{"compound": "Ca2ZnSi2O7", "space_group": "P-421m", "method": "r2SCAN+rVV10", "net magnetic moment [μB/atom]": 0.00}
{"compound": "orthorhombic CrCu₄₈Sn₁₅", "space_group": "Fmm2, orthorhombic", "method": "r2SCAN meta-GGA", "remark": "the magnetic order is undecided", "net magnetic moment [μB/atom]": 0.00}
{"compound": "Mg3MoO6", "space_group": "R-3", "method": "r2SCAN meta-GGA", "net magnetic moment [μB/atom]": 0.00}
{"compound": "SrAl4", "space_group": "I4/mmm", "method": "r2SCAN meta-GGA", "net magnetic moment [μB/atom]": 0.00}